Calculated properties

Compound & Symmetry & Method & Remark & Mixing energy relative to AuGaGeSe4 and AuAlGeSe4 in the I-4 structure [meV atom⁻¹] \\
\hline
Au2AlGaGe2Se8 & C2 & LDA & doubtful: it includes the strain energy of another functional's geometry & 0.299 \\